Computed values

Task: estimate the CCSD(T)//PBE0-D3(BJ) result for the gas-phase reaction Ge(SiCl3)Cl3 → GeCl3 + SiCl3.
Answer: BDE_298 293.3 kJ/mol

Q: What does ωB97M(2)//PBE0-D3(BJ) give for the gas-phase reaction GaMe2Et → GaMe2 + Et (remark: not checked against measurements)?
A: The BDE_298 is 301.0 kJ/mol.

Q: What does r2SCAN-D4//PBE0-D3(BJ) give for the gas-phase reaction SiH2Cl2 → SiHCl2 + H?
A: The BDE_298 is 362.7 kJ/mol.

Q: What does ωB97M-V//PBE0-D3(BJ) give for the gas-phase reaction Ge(NiPr2)4 → Ge(NiPr2)3 + NiPr2 (remark: not checked against measurements)?
A: The BDE_298 is 233.4 kJ/mol, the Gibbs free energy change of the reaction at 298 K and 1 bar is 162 kJ/mol, the Gibbs free energy change of the reaction at 500 K and 1 bar is 115 kJ/mol and the Gibbs free energy change of the reaction at 700 K and 1 bar is 69 kJ/mol.